First-principles data

formula & symmetry & system & functional & E$_{vac}$ − E$_{F}$ [eV] \\
\hline
(1 0 0) orthorhombic TiRh$_{5}$ surface & Cmmm & 7.6 Å film & LDA & 4.8 \\
AuCu5 & Cmmm & (010) surface, 11.0 Å film & LDA & 4.8 \\
Sc4RuZnGa2 & R-3m & (10-10) surface, 6.7 Å film & PBEsol & 3.6 \\
(1 1 0) tetragonal ordered Hf$_{0.8}$Ti$_{0.2}$N surface & I4/m & 5.0 Å film & PBEsol & 2.9 \\
(10$\bar{1}$0) trigonal Ag$_{2}$CrO$_{2}$ surface & P$\bar{3}$m1 & 5.0 Å film & PBEsol+U & 4.9 \\
CaYAuGe & F-43m & (110) surface, 7.5 Å film & PBEsol & 3.5 \\
Ti3WIr2 & - & (110) film, about 9 Å thick ({110} on the underlying cubic axes) & HSE06 & 4.5 \\
TiCoSn & P63/mmc & (11-20) surface, 8.8 Å film & r2SCAN & 4.6 \\